When monoclinic Ba₂LaTaO₆ [C2/m] (under biaxial strain of -2% in the (001) plane) is calculated with r2SCAN+D3(BJ), the E(ε) − E(0) is 7.460 meV/atom and the average in-plane stress (tensile positive) is -3.772 GPa.
When Zr2N2O [I4/mmm] (+1.6% biaxial strain in the (001) plane, other dimensions held) is calculated with SevenNet-l3i5 (machine-learned potential), the E(ε) − E(0) is 8.131 meV/atom and the average in-plane stress (tensile positive) is 4.334 GPa.
When rhombohedral aluminum nitride (AlN) [R3m] (uniaxial [0001] strain of -1.6%) is calculated with PBEsol+D3(BJ), the E(ε) − E(0) is 3.222 meV/atom and the σ (uniaxial, tension positive) is -6.243 GPa.
We ran DFT-PBEsol on MnRe3Ga4Si4 [I4mm] (+3% uniaxial strain along [110], other dimensions held) and found that its E(ε) − E(0) is 13.00 meV/atom and its σ (uniaxial, tension positive) is 10.31 GPa.
We ran Tersoff (force field) on orthorhombic GeSi₅ [Imm2] (uniaxial [001] strain of +1%) and found that its E(ε) − E(0) is 0.616 meV/atom and its σ (uniaxial, tension positive) is 0.969 GPa.
When orthorhombic Zn₆SeSTe₄ [I222] (under biaxial strain of -2.4% in the (010) plane) is calculated with DFT-r2SCAN, the E(ε) − E(0) is 10.14 meV/atom and the average in-plane stress (tensile positive) is -2.956 GPa.
We ran DFT-PBEsol on YScN2 [Pmmn] (-0.75% biaxial strain in the (001) plane) and found that its E(ε) − E(0) is 2.027 meV/atom and its average in-plane stress (tensile positive) is -3.151 GPa.
We ran HSEsol on InGa3P2Sb2 [Pm] (-4.5% uniaxial strain along [100], other dimensions held) and found that its E(ε) − E(0) is 24.02 meV/atom and its σ (uniaxial, tension positive) is -7.044 GPa.